DFT results

Compound  Symmetry  System  Method  Remark  Result
cerium-doped HfO$_2$ in the polar Pca2_1 phase, Ce on 6.25% of cation sites  -  (111) layer under equibiaxial strain of +2%, one Hf$_{30}$Ce$_2$O$_{64}$ special quasi-random cell, domain-wall-free polarization reversal through the tetragonal phase  r2SCAN  the same calculation in r2SCAN+rVV10 missed its lab check; real films switch at far lower fields  intrinsic coercive field from the path's steepest slope (forward) 12.5 MV/cm; intrinsic coercive field from the path's steepest slope (backward) 12.6 MV/cm
clean (100)-oriented TiN surface  -  reaction [C4H9S]* + Ru(C6H6)(chd) → [C4H9S]Ru(C6H6)* + chd (Ru(C6H6)(chd) = (benzene)(1,3-cyclohexadiene)ruthenium) at a full inhibitor layer of butanethiol (bound by BuSH → C4H9S* + ½ H2; 5.6 per nm²), 10 Pa gas pressure, 1.78 nm² cell  transition-state theory on r2SCAN+rVV10  not checked against measurements; from a constrained structure, not a true saddle; its electronic state is in doubt; the reference layer relaxed to a lower form; with estimated vibrations  Arrhenius activation energy of the reaction from the adsorbed state (250 °C) 5.61 eV; log10 of the prefactor of the reaction from the adsorbed state in s⁻¹ (250 °C) 13.0; log10 of the rate constant of the reaction from the adsorbed state in s⁻¹ (250 °C) -41.0; log10 of the reaction probability per collision (250 °C) -55.5
a free-standing (001) film of 6 cation layers cut from polar orthorhombic (Pca21) Hf0.5Zr0.5O2  -  polar axis c, Hf and Zr in alternate planes, 1×2 cell, with 2 × (OH⁻ added on the positive face and H⁺ added on the negative face), doped with 2 Gd for Hf and 1 O vacancy per 53 Å² cell, dopants in the outermost cation layer at the polarization's negative face  r2SCAN+rVV10  not checked against measurements  mean effective coordination number of Gd 5.3; mean bond length of Gd 2.267 Å; mean Bader charge of Gd 2.12 e; shortest distance from Gd to Gd 3.48 Å; shortest distance from Gd to O vacancy 2.24 Å; mean change in the bond vectors far from the dopants 0.01 Å
atomic I adsorbed on Co/Si-terminated CoSi(100)  -  -  rev-vdW-DF2  this method missed its lab check  adsorption energy (negative if bound) -2.70 eV; formation energy (against HI(g) and H2(g)) -1.58 eV
single gas-phase pair of neutral Mn and Hg atoms  -  lowest state found, V(r)/(Z_1Z_2e²/4πε_0r)  scalar-relativistic r2SCAN  not checked against measurements  screening function (2.2 Å apart) 9.74e-05; screening function (2.4 Å apart) 3.69e-05; screening function (2.6 Å apart) 6.84e-06; screening function (2.8 Å apart) -7.15e-06
rutile modification of TiO$_2$  -  biaxially strained (101) film, ε = -0.5%, space group P21/c  HSE06 on r2SCAN+rVV10 geometries  not checked against measurements  calculated band gap 3.41 eV
otherwise clean (110)-oriented In$_{0.5}$Ga$_{0.5}$As surface  -  reaction CH3* + H* → CH4(g) (recombinative desorption) at two bonded surface atoms (Ga-CH3 and As-H), surface supercell of 1.46 nm²  HSE06-D3(BJ)//r2SCAN+rVV10  not checked against measurements; one random arrangement of the alloy  reaction energy (to the separated products) -0.16 eV; reaction energy (to the adsorbed products, before desorption) -0.38 eV; desorption energy of the gaseous product 0.22 eV
glassy InGaZnO$_4$  -  O atom (bonded to 1 In, 1 Ga and 2 Zn; 3.00 Å from the defect) at interstitial H (charge +1; as a hydroxyl; nearest metals Zn at 2.3 Å, Zn at 2.3 Å, Zn at 2.6 Å, Zn at 2.6 Å and In at 2.8 Å)  LAK on r2SCAN geometries  such values missed their lab check; a learned potential made the glass  quadrupole coupling C_Q of ¹⁷O -3.57 MHz
gaseous GeH2(GeH3)  -  name: (germyl)dihydridogermanium  ωB97M-V//ωB97X-D3(BJ)  -  Ge 4p share of the orbital emptied by vertical ionization 81 %; H 1s share of the orbital emptied by vertical ionization 8 %; Ge 4s share of the orbital emptied by vertical ionization 7 %; root-mean-square radius of the orbital emptied by vertical ionization 1.8 Å
wurtzite AlN with Sc on 8.33% of the cation sites  -  (0001) film at 0% biaxial strain, one quasi-random Al44Sc4N48 cell, uniform polarization reversal through the layered hexagonal structure  LDA  not checked against measurements  switching barrier 343.2 meV per formula unit; energy of the reversed state relative to the start, with the dopants left in place 0.0 meV per formula unit
bare Pnma-NiSi(010) (shortest cell edge along b)  -  surface Si atom (bonded to 4 Ni and Si, and to W of the adsorbate; 0.1 Å above the adsorbate-free surface's top heavy atom) beside reacted WF6 (split into F5W (on Si) and F (on Si)), surface concentration Γ = 0.89 nm⁻²  PBEsol ΔSCF on r2SCAN+rVV10 geometries  its lab check passed, but had no case like this; the thin slab distorts; the surface is metastable, as it has a lower form; other products may be lower  core-level Si 2p3/2 binding energy (from the Fermi level, calibrated to one measured line) 99.15 eV; core-level Si 2p3/2 binding-energy shift (relative to the substrate's own line) -0.61 eV
gas-phase reaction BH2(OEt) → BH2 + OEt  -  -  r2SCAN-D4//PBE0-D3(BJ)  not checked against measurements  bond dissociation enthalpy at 298 K 554.3 kJ/mol
amorphous oxide of In and Ga in the atomic ratio 3:1  -  O atom (bonded to 2 In and 1 Ga; 2.29 Å from the defect) at interstitial H (charge +1; as a hydroxyl; nearest metals In at 2.7 Å, In at 2.8 Å, In at 2.8 Å, Ga at 3.0 Å and In at 3.2 Å)  r2SCAN  such values missed their lab check; a learned potential made the glass; includes a lasting rearrangement of the glass; the sign means little, as η is near 1  quadrupole coupling C_Q of ¹⁷O 4.16 MHz; field-gradient asymmetry η 0.90
Mo(110) (clean surface)  -  C atom (in C6H5CoO; bonded to O and Co, and to 3 Mo of the surface) of the adsorbed product of the step CoCp(CO)2 → Co(C5H5)(CO)* + CO*, surface concentration Γ = 0.89 nm⁻²  r2SCAN+rVV10  the product may have lower forms  bond length C-O 1.35 Å; bond length C-Co 1.90 Å; shortest bond length C-Mo (to the surface) 2.07 Å; longest bond length C-Mo (to the surface) 2.28 Å; height above the adsorbate-free surface's top heavy atom 1.3 Å
cassiterite (SnO$_2$)  -  $\mathrm{In_{i}}$ diffusion, path: the lowest for long-range travel along one line, charge +3  r2SCAN  a rival form or path lies close; not checked against measurements  lowest principal value of the saddle's elastic dipole less the ground state's orientation average (positive if it expands the crystal) -0.9 eV; middle principal value of the saddle's elastic dipole less the ground state's orientation average (positive if it expands the crystal) 0.6 eV; highest principal value of the saddle's elastic dipole less the ground state's orientation average (positive if it expands the crystal) 0.6 eV
Co(CO)(NO)⁻(g) → Co(CO)⁻(g) + NO(g)  -  -  ωB97M-V//ωB97X-D3(BJ)  not checked against measurements; spin-contaminated  dissociation energy at 0 K 2.78 eV
rutile TiO2 with 2 Al for Ti and 1 O vacancy in 16 formula units  -  lowest arrangement found, (101) film at +1% biaxial strain, space group P1  PBEsol  not checked against measurements; the rutile cell can't hold a distortion that may lower it; for one orientation of the dopants  lowest zone-center optical phonon (47-atom cell, no LO-TO splitting) 72 cm-1; highest zone-center optical phonon (47-atom cell, no LO-TO splitting) 874 cm-1
bare Cu(111) slab  -  trichloro(cyclopentadienyl)hafnium adsorbed on a full inhibitor layer of butanethiol (bound by BuSH → C4H9S* + ½ H2; 6.1 per nm²), less one molecule per cell,, supercell area of 1.48 nm²  rev-vdW-DF2//r2SCAN+rVV10  not checked against measurements  molecular adsorption energy (negative if bound) -0.50 eV
CH$_3$CH$_2$CHCH$_2$* → CH$_3$CHCHCH$_2$* + H* on Ir(211)  -  -  harmonic transition-state theory on r2SCAN+rVV10//rev-vdW-DF2  the same calculation in rev-vdW-DF2 missed its lab check on barriers  log10 of the forward rate constant in s⁻¹ (200 °C) 12.5; log10 of the forward rate constant in s⁻¹ (300 °C) 12.6; log10 of the forward rate constant in s⁻¹ (400 °C) 12.6; log10 of the backward rate constant in s⁻¹ (300 °C, per site at unit coverages) 2.9; log10 of the reaction probability per collision from the gas (300 °C) 0.0
TiI4 adsorbed on a bare RuAl(110) slab  -  coverage 1.00 × 10¹⁴ cm⁻², molecular state  r2SCAN+rVV10  partly dissociated, with a bond stretched by over 18%; at best metastable, as a reacted form is lower in r2SCAN+rVV10  deformation energy of the surface 1.19 eV; deformation energy of the adsorbate 3.58 eV; interaction energy of the deformed adsorbate and surface -9.89 eV; nonlocal dispersion term of the adsorption energy -1.05 eV; zero-point energy change on adsorption 0.01 eV; highest harmonic wavenumber of the adsorbate 232 cm-1
Si–N bond cleavage in the silicon oxynitride cluster model Si(OSiH$_3$)$_3$-NHSiH$_3$ by HF in aqueous solution  -  3 added explicit waters, c(etchant) = 1 mol/L, along the associative path  ωB97M-V/SMD//B3LYP-D4  this method missed its lab check  electronic energy of the reactant complex relative to the separated reactants -28.5 kJ/mol; electronic energy of the first transition state relative to the separated reactants (Si-F forms and H transfer) -12.0 kJ/mol; electronic energy of the first intermediate relative to the separated reactants (adduct) -30.9 kJ/mol; electronic energy of the second transition state relative to the separated reactants (H transfer) -21.6 kJ/mol; electronic energy of the second intermediate relative to the separated reactants (adduct) -71.4 kJ/mol; electronic energy of the third transition state relative to the separated reactants (Si-N breaks) -49.1 kJ/mol
SiO$_2$(101) (α-cristobalite, single SiOH: 4.9 nm⁻²)  -  surface O atom (bonded to H and Si, and to Ge of the adsorbate; donating an H bond to O; 0.3 Å below the adsorbate-free surface's top heavy atom) beside intact adsorbed GeH2, surface concentration Γ = 0.61 nm⁻²  HSE06 ΔSCF on r2SCAN+rVV10 geometries  its lab check passed, but had no case like this; at best metastable, as a reacted form is lower  core-level O 1s binding energy (from the vacuum level of the adsorbate-free surface, calibrated to one measured line) 539.33 eV; core-level O 1s binding-energy shift (relative to the substrate's own line) 1.38 eV
an isolated pair of neutral Mg and Lu atoms  -  lowest electronic state found, relative to the separate atoms  scalar-relativistic CCSD(T)  not checked against measurements  interaction energy (0.25 Å apart) 8130.0 eV; interaction energy (0.3 Å apart) 5180.2 eV; interaction energy (0.35 Å apart) 3428.1 eV; interaction energy (0.4 Å apart) 2367.5 eV; interaction energy (0.45 Å apart) 1689.5 eV; interaction energy (0.5 Å apart) 1228.7 eV
transition state in the aqueous cleavage of the In-O bond of In(OH)2(H2O)-OZn(OH)(H2O)2 (a cluster model of an oxide of In, Ga, Zn or Sn, such as IGZO or ITO) by acid hydrolysis with H3O⁺  -  3 further explicit waters, etchant at 1 mol/L, hydrolysis; at this point: In-O breaks  ωB97M-V/SMD//B3LYP-D4  -  In-O Wiberg bond order (bond to the leaving group) 0.12; intrinsic atomic orbital charge on the central In 1.63 e; intrinsic atomic orbital charge on the leaving O -1.05 e
2H-WSe2  P63/mmc  interstitial Fe  DD-RSH-CAM  a lower state may be missing; this method missed its lab check on levels  zero phonon line (hole capture at charge +1) 0.78 eV; relaxation energy (hole capture at charge +1) 0.04 eV; emission peak if radiative (hole capture at charge +1) 0.74 eV; emission width at 300 K (hole capture at charge +1) 0.10 eV
interstitial H in amorphous In-Ga-Zn oxide (In:Ga:Zn = 1:3:6)  -  charge +1, as a hydroxyl whose O is bonded to Ga at 1.99 Å, Zn at 2.03 Å, Zn at 2.15 Å, with the next O 2.54 Å from H  r2SCAN  a learned potential made the glass; this method's wavenumbers just missed their lab check  harmonic O-H stretch wavenumber 3718 cm-1; O-H bond length 0.969 Å; Bader charge of H 0.59 e
Ge in place of one Si atom 0.6 Å below the Si-terminated hexagonal MoSi2(10-11) surface  -  -  BEEF-vdW on rescaled rev-vdW-DF2 geometries  the same calculation in rev-vdW-DF2 missed its lab check on pure metals  substitution energy (Ge taken from solid Ge, Si returned to solid Si) -0.08 eV; segregation energy (from the like site 4.5 Å deep, negative if this site is favored) -0.82 eV
MeOH adsorbed on hydroxylated wurtzite ZnO(0001), with 5.6 bridging OH per nm²  -  coverage 0.92 per nm², intact  HSE06-D3//r2SCAN+rVV10  not checked against measurements; the slab has an unscreened polarization field; a bond of the surface opens  adsorption energy (negative if bound) -1.33 eV
gaseous NbCl5  -  name: niobium pentachloride  ωB97X-D3(BJ)  -  Hirshfeld charge on the Nb atom 0.74 e; least positive Hirshfeld charge on one Cl atom -0.18 e; most positive Hirshfeld charge on one Cl atom -0.12 e
CsCl-type ScAl(110) with one adsorbed H atom per cell  -  128 Å² surface cell  r2SCAN + Boltzmann transport  this method missed its lab check on pure metals; the bare face reconstructs in this cell  diffuseness 1 - p of electron scattering (share of drift momentum lost, 0 if specular) 0.137; added resistivity times thickness per surface of a thick film (averaged over current directions) 5.16 μΩ cm nm; added resistivity times thickness per surface of a thick film (current along [001]) 3.99 μΩ cm nm; added resistivity times thickness per surface of a thick film (current along [1-10]) 6.29 μΩ cm nm; diffuse-scattering cross-section per defect 12.2 Å²; rise in resistivity times thickness over the clean surface's, scaled to one defect per nm² 4.60 μΩ cm nm
MgCp2 adsorbed on bare W(110)  -  undissociated, 0.88 molecules/nm²  r2SCAN+rVV10  partly dissociated, with a bond stretched by over 18%  net Bader charge on the adsorbate -0.96 e; work function change on adsorption -1.44 eV
Si  -  substitutional rhodium, charge 0, spin 1/2, about C3v symmetry, nucleus: Si with 4 Si at 2.35 to 2.36 Å, 7.79 Å from the atom with the most spin, mean of 3 alike  HSE06  sensitive to the k-mesh  net spin on the atom (in its Voronoi cell) 0.015 electrons; net s spin on the atom (in its PAW sphere) 0.001 electrons; net p spin on the atom (in its PAW sphere) 0.005 electrons